Computed values

Within PBEsol ΔSCF on r²SCAN+rVV10 geometries, a B atom (bonded to 3 F, and to O of the surface) of intact adsorbed BF3 on α-cristobalite SiO2(101) with 4.9 single silanols per nm² (coverage 0.61 per nm²) (remark: not checked against measurements) is found to have a core-level B 1s binding-energy shift (relative to B bonded to 3 F in gaseous BF3) of -2.22 eV.
A B atom (bonded to 3 F, and to O of the surface) of intact adsorbed BF3 on OH-terminated amorphous InGaZnO4 (6.9 OH nm⁻²) (surface concentration Γ = 0.86 nm⁻²) was studied in r²SCAN ΔSCF on r²SCAN+rVV10 geometries (remark: not checked against measurements; one small patch, and a learned potential made the glass; the surface is metastable, as it has a lower form; partly dissociated, with a bond stretched by over 18%; a bond of the surface opens), where its core-level B 1s binding-energy shift (relative to B bonded to 3 F in gaseous BF3) equals -4.11 eV, its initial-state part of the B 1s shift (relative to B bonded to 3 F in gaseous BF3) equals -1.74 eV and its final-state (screening) part of the B 1s shift (relative to B bonded to 3 F in gaseous BF3) equals -2.37 eV.